Calculated properties

NH<sub>2</sub>- and NH-covered beta-phase Si<sub>3</sub>N<sub>4</sub>(0001) (6.0 and 6.0 per nm², respectively), surface N atom (bonded to 2 H and Si, and to Hf of the adsorbate; donating an H bond to N; level with the adsorbate-free surface's top heavy atom; one of 3 alike) beside the adsorbed product of the step N-H* + HfBr4 → N-HfBr3* + HBr, coverage 0.67 per nm² by HSE06 ΔSCF on r²SCAN+rVV10 geometries (remark: its lab check passed, but had no case like this; the product may have lower forms) => core-level N 1s binding energy (from the vacuum level of the adsorbate-free surface, calibrated to one measured line) 402.24 eV, core-level N 1s binding-energy shift (relative to the substrate's own line) 1.80 eV
C_S point defect in a free-standing Cairo-pentagonal PdS<sub>2</sub> monolayer by r²SCAN+rVV10 => most stable charge with Fermi level in mid gap 0.00 e
HfO<sub>2</sub>(-111) (monoclinic, hydroxylated, 2.3 terminal OH nm⁻² + 2.3 bridging OH nm⁻²), F atom (bonded to 2 Hf of the surface) of reacted ClF3 (split into ClF2 (on Hf) and F (on Hf)), coverage 0.76 per nm² by PBEsol ΔSCF on r²SCAN+rVV10 geometries (remark: not checked against measurements; other products may be lower) => core-level F 1s binding-energy shift (relative to F bonded to Cl in gaseous ClF3, the mean over its unlike such atoms) -3.33 eV
acetylacetone (enol) adsorbed on amorphous SiO2 with 2.1 OSiMe3 and 2.1 OH per nm², coverage 0.69 per nm², reacted: C6H11O2 (with CH3 from the surface, on Si) by ωB97M-V//r²SCAN+rVV10 (remark: not checked against measurements; one small patch, and a learned potential made the glass; the surface is metastable, as it has a lower form; other products may be lower) => reactive adsorption energy from the gas (negative if exothermic) -1.31 eV